First-principles data

1. YHf2N3 (P-3m1): r2SCAN meta-GGA bulk modulus B 241 GPa
2. MnCu₃ (I4/mmm): r2SCAN meta-GGA bulk modulus B 135 GPa
3. TiPt₃Al (C2/c): r2SCAN meta-GGA bulk modulus B 219 GPa
4. Sr₅Ge₂Te₂ (Cmce): r2SCAN+rVV10 bulk modulus B 38 GPa
5. Ca₂ZrTiAs₄ (P2/m): r2SCAN meta-GGA bulk modulus B 77 GPa
6. TiNi₂Zn (Fm3̄m): r2SCAN meta-GGA bulk modulus B 179 GPa
7. TiPt₅Zn₂ (I4/mmm): r2SCAN meta-GGA bulk modulus B 223 GPa
8. Ca₂(BO₃)Cl (P2₁/c): r2SCAN meta-GGA bulk modulus B 69 GPa